DFT-PBE gives ordered PtGe0.5Si0.5 (Pmc21, orthorhombic) (under biaxial strain of +3% in the (001) plane) a DOS near EF (about ±0.2 eV) of 0.309 states/eV per atom, a total energy per atom referenced to zero strain of 17.40 meV per atom and a mean biaxial stress (tension positive) of 5.644 GPa.